A Zn atom (bonded to 4 O; 3.90 Å from the defect) at interstitial H (charge -1; as a hydroxyl; nearest metals Zn at 2.3 Å, Zn at 2.5 Å, Zn at 2.5 Å, Zn at 2.5 Å and In at 2.8 Å) in a-InZnO (In:Zn = 1:5) was studied in LAK on r2SCAN geometries (remark: such values missed their lab check; a learned potential made the glass; it may ionize in a larger cell; metals trap two of the electrons, and in HSE06 such forms are almost never as stable as charge +1; includes a lasting rearrangement of the glass), where its quadrupole coupling C_Q of ⁶⁷Zn equals 15.7 MHz.

Within r²SCAN, a Zn atom (bonded to 4 O; 3.91 Å from the defect) at interstitial H (charge +1; as a hydroxyl; nearest metals Zn at 2.3 Å, Zn at 2.4 Å, In at 2.7 Å, Zn at 2.9 Å and Zn at 3.2 Å) in a-InZnO (In:Zn = 1:3) (remark: such values missed their lab check; a learned potential made the glass; includes a lasting rearrangement of the glass) is found to have a quadrupole coupling C_Q of ⁶⁷Zn of 16.9 MHz and a field-gradient asymmetry η of 0.25.

Within LAK on r2SCAN geometries, a Zn atom (bonded to 4 O at 1.96 to 2.00 Å) (the lower in coupling of 2 such) in a-InZnO (In:Zn = 1:1) (quenched, defect-free, sample ID 6) (remark: such values missed their lab check; a learned potential made the glass) is found to have a quadrupole coupling C_Q of ⁶⁷Zn of 19.5 MHz.

Within HSE06 on r2SCAN geometries, a Zn atom (bonded to 3 O; to 4 O without the defect; 1.60 Å from the defect) at an O vacancy with one H 3.1 Å away (charge -1; as H on metal; the missing O was bonded to 1 In, 2 Ga and 1 Zn; the metals nearest to the vacant site are Zn at 1.6 Å, In at 2.0 Å, Ga at 2.3 Å, In at 3.2 Å and Ga at 3.4 Å) in low-density amorphous InGaZnO4 (5.24 g/cm³) (remark: such values missed their lab check; a learned potential made the glass; it may ionize in a larger cell; metals trap two of the electrons, and in HSE06 such forms are almost never as stable as charge +1) is found to have a quadrupole coupling C_Q of ⁶⁷Zn of 17.8 MHz.